Calculated properties

Task: estimate the GGA-PBE result for cubic Pb2BiTaO6 in Fm-3m, no. 225.
Answer: CBM effective mass 0.33 m_0

Task: estimate the PW91 result for rhombohedral ScCuF4 in R-3m, no. 166.
Answer: CBM effective mass 0.62 m_0

Q: What does r²SCAN give for a 2D sheet of Mo2SSe3 (+1.5% in-plane biaxial strain)?
A: The CBM effective mass is 0.45 m_0.

Q: What does GGA-PBE give for tetragonal MgNb2O6 (magnesium niobate) in P4_2/mnm, no. 136?
A: The CBM effective mass is 1.63 m_0.

Task: estimate the GGA-PBEsol result for monoclinic B3N2P in Cm, no. 8 (+1.2% [010] uniaxial strain).
Answer: CBM effective mass 0.47 m_0

Task: estimate the GGA-PBE result for rhombohedral Y2In3N5 in R-3m, no. 166.
Answer: CBM effective mass 0.15 m_0

Q: What does r²SCAN give for ZrCl4 in P2/c (remark: doubtful)?
A: The CBM effective mass is 3.22 m_0.

Task: estimate the r²SCAN result for YLuSi2O7 in C2 (+1.6% uniaxial strain along [001], other dimensions held).
Answer: CBM effective mass 0.50 m_0

Task: estimate the AM05 result for Li2RhGaO4 in P-3m1.
Answer: CBM effective mass 0.39 m_0

Q: What does GGA-PBEsol give for rhombohedral ScAlN2 in R-3m, no. 166 (+0.5% (10-10) biaxial strain) (remark: doubtful)?
A: The CBM effective mass is 0.36 m_0.

Task: estimate the GGA-PBE result for CdZnSSe in Cm (+3% biaxial strain in the (010) plane, other dimensions held).
Answer: CBM effective mass 0.09 m_0

Task: estimate the r²SCAN result for orthorhombic WMo3Te8 in Imm2, no. 44 (+1.5% [001] uniaxial strain) (remark: doubtful).
Answer: CBM effective mass 0.58 m_0

Task: estimate the LDA result for cubic Sr2HfGeO6 in Fm-3m, no. 225 (remark: doubtful).
Answer: CBM effective mass 0.44 m_0

Task: estimate the GGA-PBE result for trigonal Ga2AlN3 in P3m1, no. 156 (+1.5% (0001) biaxial strain).
Answer: CBM effective mass 0.20 m_0

Task: estimate the r²SCAN result for tetragonal Sr2PbTi3O9 in P4/mmm, no. 123 (-1% (001) biaxial strain) (remark: doubtful: the result may have an error that comes from the set-up or the analysis).
Answer: CBM effective mass 0.64 m_0

Q: What does TPSS give for orthorhombic Sc2ZrHfO7 in Cmc2_1, no. 36?
A: The CBM effective mass is 2.40 m_0.

Q: What does GGA-PBE give for orthorhombic CdHgPCl in Pmm2, no. 25?
A: The CBM effective mass is 0.18 m_0.

Q: What does GGA-PBEsol give for orthorhombic Sr2HfTiO6 in Amm2, no. 38 (-4.5% [010] uniaxial strain) (remark: doubtful)?
A: The CBM effective mass is 2.01 m_0.

Q: What does GGA-PBE give for orthorhombic HfSi2O6 in C222, no. 21?
A: The CBM effective mass is 0.58 m_0.

Q: What does LDA give for rhombohedral Li2TaNbO6 in R3, no. 146 (remark: doubtful)?
A: The CBM effective mass is 1.24 m_0.

Q: What does r²SCAN give for M'-YTaO4 in P2/c?
A: The CBM effective mass is 1.74 m_0.

Q: What does PBE+U give for Zn2SSe in P3m1 (-0.5% biaxial strain in the (0001) plane)?
A: The CBM effective mass is 0.16 m_0.

Q: What does GGA-PBE give for monoclinic aluminum niobate in C2/m, no. 12 (+1% [100] uniaxial strain) (remark: doubtful)?
A: The CBM effective mass is 1.44 m_0.

Task: estimate the MS2 result for a sheet of In6Se5S (-1% biaxial strain in its plane).
Answer: CBM effective mass 0.21 m_0

Task: estimate the GGA-PBEsol result for monoclinic SnGe2O6 in C2, no. 5 (under biaxial strain of +2% in the (010) plane, other dimensions fixed).
Answer: CBM effective mass 0.40 m_0

Task: estimate the optB88-vdW result for W2Mo2Se7Te in Pm (remark: doubtful).
Answer: CBM effective mass 0.77 m_0

Q: What does GGA-PBE give for monoclinic Hf2N2O in Cm, no. 8?
A: The CBM effective mass is 1.26 m_0.

Task: estimate the GGA-PBE result for tetragonal Ga2AlPAs2 in I-4m2, no. 119.
Answer: CBM effective mass 0.07 m_0

Q: What does r2SCAN+D3(BJ) give for monoclinic ZrBr4 (zirconium tetrabromide) in P2/c, no. 13 (under biaxial strain of +3% in the (001) plane, other dimensions fixed) (remark: doubtful)?
A: The CBM effective mass is 3.13 m_0.

Q: What does LAK give for tetragonal MgZnSe2 in P-4m2, no. 115 (under biaxial strain of +1% in the (100) plane, other dimensions fixed)?
A: The CBM effective mass is 0.19 m_0.

Task: estimate the PBE+D3 result for orthorhombic In2SeS in Pmn2_1, no. 31 (under biaxial strain of +1.6% in the (001) plane, other dimensions fixed).
Answer: CBM effective mass 0.41 m_0

Task: estimate the GGA-PBE result for monoclinic GeSi2O6 in C2, no. 5.
Answer: CBM effective mass 0.55 m_0